We ran PW91 on titanium orthosilicate (Cmmm) and found that its hole effective mass (harmonic mean over directions) is 1.783 m₀.
We ran GGA-PBE on α-calcium difluoride and found that its hole effective mass (harmonic mean over directions) is 1.849 m₀.
We ran GGA-PBEsol on ordered Cd₀.₂₅Zn₀.₇₅Te (Cm) ((001)-plane biaxial strain: -1.5%) and found that its hole effective mass (harmonic mean over directions) is 0.182 m₀, its strain energy per atom is 3.239 meV/atom and its half-trace of the in-plane stress tensor (compression negative) is -1.111 GPa.
We ran GGA-PBE on ordered LuTa₀.₅Nb₀.₅O₄ (P2) ([100] axis strained by -2.25%, remaining dimensions unchanged) and found that its hole effective mass (harmonic mean over directions) is 1.833 m₀, its strain energy per atom is 6.419 meV/atom and its σ (uniaxial, tension positive) is -7.106 GPa.
We ran rev-vdW-DF2 on Sn3ZrS4Se4 (P-3m1) and found that its hole effective mass (harmonic mean over directions) is 0.603 m₀.
We ran MS2 on antifluorite dilithium telluride and found that its hole effective mass (harmonic mean over directions) is 0.497 m₀.
We ran r²SCAN on ordered W₀.₅Mo₀.₅S₀.₂₅Se₁.₇₅ (P3m1) ((0001)-plane biaxial strain: -2.4%) (remark: doubtful) and found that its hole effective mass (harmonic mean over directions) is 1.357 m₀.
When Al₂LaO₆Sc (P4/nbm) is calculated with r²SCAN, the hole effective mass (harmonic mean over directions) is 2.020 m₀.
We ran GGA-PBEsol on MgO₃Zn₂ (P3m1) (uniaxial [11̄00] strain of -3%) and found that its hole effective mass (harmonic mean over directions) is 0.803 m₀, its strain energy per atom is 4.054 meV/atom and its σ (uniaxial, tension positive) is -3.401 GPa.
When InGaAl2N4 (P3m1) is calculated with revPBE, the hole effective mass (harmonic mean over directions) is 0.625 m₀.
When HfTi3O8 (R-3m) (on the lattice of HfZr3O8) is calculated with GGA-PBE, the hole effective mass (harmonic mean over directions) is 0.632 m₀.
We ran GGA-PBEsol on HgPbTe₂ (P3m1) and found that its hole effective mass (harmonic mean over directions) is 0.426 m₀.
When HfZr3O8 (Pmm2) (-0.8% uniaxial strain along [010]) is calculated with RPBE (remark: doubtful), the hole effective mass (harmonic mean over directions) is 1.232 m₀.
We ran LDA on Ge₂SbScTe₅ (P3m1) and found that its hole effective mass (harmonic mean over directions) is 0.141 m₀.
When a nanosheet of ordered PtSe₀.₂₅S₁.₇₅ is calculated with GLLB-SC, the hole effective mass (harmonic mean over directions) is 0.921 m₀.
When ordered In₀.₅Ga₁.₅O₃ (Cm) (uniaxial [001] strain of +1.6%) is calculated with GGA-PBE (remark: doubtful: the differences between the cells may be largely numerical noise or rounding), the hole effective mass (harmonic mean over directions) is 3.464 m₀.
When GeO₆Zr₂ (C2) is calculated with mBJ (remark: doubtful), the hole effective mass (harmonic mean over directions) is 6.088 m₀.
We ran GLLB-SC on BiKLi₆O₆ (R3̄m) (remark: doubtful) and found that its hole effective mass (harmonic mean over directions) is 1.695 m₀.
When ordered Ge₀.₇₅Si₀.₂₅O₂ (R3̄) (uniaxial [11̄00] strain of +0.8%) is calculated with GGA-PBEsol, the hole effective mass (harmonic mean over directions) is 0.847 m₀, the strain energy per atom is 0.592 meV/atom and the σ (uniaxial, tension positive) is 3.511 GPa.
We ran LDA on cubic boron monoarsenide (F4̄3m) and found that its hole effective mass (harmonic mean over directions) is 0.233 m₀.
When Al₂LaLuO₆ (I4̄2m) is calculated with GGA-PBE, the hole effective mass (harmonic mean over directions) is 1.039 m₀.
When AlGaO₃ (R3c) ((0001)-plane biaxial strain: +3.6%) is calculated with LDA (remark: doubtful), the hole effective mass (harmonic mean over directions) is 0.937 m₀.
When Ba3Ti2SnO9 (Cmmm) (at 2.5 GPa) is calculated with GGA-PBE (remark: doubtful), the hole effective mass (harmonic mean over directions) is 1.221 m₀.
When ordered AlTe₀.₅Se₀.₅ (R3m) is calculated with optB88-vdW, the hole effective mass (harmonic mean over directions) is 0.348 m₀.